Computed values

Compound & Symmetry & Case & Method & ¹⁴N isotropic hyperfine coupling constant [MHz] & Dipolar hyperfine coupling T of ¹⁴N (A∥ = A_iso + 2T) [MHz] & e²Qq/h (¹⁴N) [MHz] & Local spin population from Voronoi analysis [electrons] \\
\hline
wurtzite AlN & P63mc & Au on Al's site, charge +1, spin 3/2, about C3v symmetry, nucleus: N with 3 Al at 1.89 to 1.90 Å and 1 Au at 2.12 Å, 2.12 Å from the atom with the most spin & PBEsol on HSE06 geometries & 4.52 & 4.43 & 3.48 & 0.373 \\